Simulation summary

Calculations on monoclinic scandium gallium oxide (ScGa<sub>3</sub>O<sub>6</sub>) in No. 8 with r2SCAN meta-GGA yield a net moment of 0.0 μB per atom.
Calculations on tetragonal PbHg<sub>10</sub>Ge<sub>4</sub>Te<sub>20</sub> (100) in No. 82 with r2SCAN meta-GGA yield a surface energy of 0.2 J/m².
Calculations on monoclinic Cu<sub>2</sub>BeSiTeSe<sub>3</sub> in No. 7 with HSEsol yield a net moment of 0.0 μB per atom.
With r2SCAN+rVV10, we obtain for orthorhombic gallium aluminum fluoride (Ga<sub>2</sub>AlF<sub>7</sub>) in No. 63 a density of 4.32 g/cm³, an energy above competing phases of 239 meV/atom and a cohesive energy of 4.50 eV/atom.